Simulation summary

With r2SCAN, we obtain for Ba2Sr3Pd (space group Immm, no. 71) a ΔH_f of -0.22 eV per atom. Calculations on Yb5Ge4 (space group Pnma, no. 62) with r2SCAN yield a ΔH_f of -0.85 eV per atom. With r2SCAN, we obtain for Ca2MnB10 (space group Pbam, no. 55) a ΔH_f of -0.41 eV per atom. Calculations on CoB (cobalt monoboride) (space group I41/amd, no. 141) with r2SCAN yield a ΔH_f of -0.25 eV per atom. Calculations on CeThN3H (space group P3m1, no. 156) with r2SCAN yield a ΔH_f of -1.41 eV per atom. With r2SCAN, we obtain for ordered Sr0.75Ca0.25Al2 (space group R3m, no. 160) a ΔH_f of -0.30 eV per atom. With r2SCAN, we obtain for CsKNaF3 (space group P21/m, no. 11) a ΔH_f of -2.88 eV per atom. Calculations on La3Mg5 (space group Im-3m, no. 229) with r2SCAN yield a ΔH_f of -0.05 eV per atom. With r2SCAN+rVV10, we obtain for C10H14O3S2 (space group P21, no. 4) a ΔH_f of -0.21 eV per atom. With r2SCAN, we obtain for Rb2CeZn3F12 (space group R-3m, no. 166) a ΔH_f of -3.05 eV per atom. With r2SCAN+rVV10, we obtain for NaBaAgSnSe4 (space group I-4, no. 82) a ΔH_f of -1.09 eV per atom. With r2SCAN, we obtain for La4CoAg (space group P21/m, no. 11) a ΔH_f of -0.07 eV per atom. Calculations on Sr4N2IBr (space group R-3m) with r2SCAN+rVV10 yield a ΔH_f of -1.46 eV per atom. Calculations on YZn17Al (space group R3m, no. 160) with r2SCAN yield a ΔH_f of -0.11 eV per atom. With r2SCAN+U, we obtain for GdCrSeO6 (space group P-31c, no. 163) a ΔH_f of -2.14 eV per atom. With r2SCAN+rVV10, we obtain for C30H28N2NiS4 (space group P-1, no. 2) a ΔH_f of -0.02 eV per atom. Calculations on CsBiCr2O8 (space group C2/m, no. 12) with r2SCAN yield a ΔH_f of -1.85 eV per atom. Calculations on Na3ErTm2S6 (space group C2/m, no. 12) with r2SCAN yield a ΔH_f of -2.15 eV per atom. With r2SCAN, we obtain for Ni2In9 (space group P2/m, no. 10) a ΔH_f of -0.03 eV per atom. With r2SCAN, we obtain for Nb6FePt (space group Pm-3, no. 200) a ΔH_f of -0.23 eV per atom. With r2SCAN, we obtain for Cs2NaSnOF5 (space group I4mm, no. 107) a ΔH_f of -2.75 eV per atom. Calculations on Mn11Fe(PO4)12 (space group Pm, no. 6) with r2SCAN+U yield a ΔH_f of -2.31 eV per atom. With r2SCAN, we obtain for Ti4AlCO2 (space group P63/mmc) a ΔH_f of -1.76 eV per atom. Calculations on Ba5Au2N2 (space group C2/m) with r2SCAN+rVV10 yield a ΔH_f of -0.65 eV per atom.